DFT results

crystal	symmetry	case	theory	remark	highest Γ-point phonon frequency [cm-1]
AgInAsCl	P3m1	+1% (0001) biaxial strain	LDA	without LO-TO splitting	240
PbSrSn₂Se₆	Imm2	-	PET-MAD-S 1.6 (machine-learned potential)	without LO-TO splitting	199